First-principles data

1. hydroxylated β-Ga2O3(010), with 5.8 terminal OH and 5.8 bridging OH per nm², reaction O-H* + Ti(OiPr)4 → O-Ti(OiPr)3* + iPrOH (first ligand exchange), 1.37 nm² cell: r2SCAN+rVV10 formed Ti-O bond length in the final state (FS) 2.01 Å